{"formula": "TiRuNiAl", "sg": "F-43m", "xc": "BLYP", "density of states within about 0.4 eV of the Fermi energy [states/eV per atom]": 0.705}
{"formula": "CaMnF6 (001) surface", "sg": "Fm-3m", "case": "12.1 Å thick film", "xc": "PET-OMat-S (machine-learned potential)", "γ_surf [J/m^2]": 0.28}
{"formula": "Ag3ScBi2", "sg": "C2/m", "xc": "DFT (PBEsol)", "volume [Å^3/atom]": 21.9}
{"formula": "GeSeTe", "sg": "C2/m", "case": "2D form, 2 monolayers", "xc": "DFT-LDA", "density of states within about 0.2 eV of the Fermi energy [states/eV per atom]": 0.432}